Calculated properties

PBEsol gives Sc₃In₂AlN₆ in Cm an E_form of -1.1 eV atom⁻¹.
r²SCAN predicts that GaAlO3 in R3m has an E_form of -2.7 eV atom⁻¹.
PET-OMAD-S (machine-learned potential) gives Pb4SeTe3 in R-3m an E_form of -0.4 eV atom⁻¹.
PBE predicts that Ti₅C₂N₃ in I4/mmm has an E_form of -1.5 eV atom⁻¹.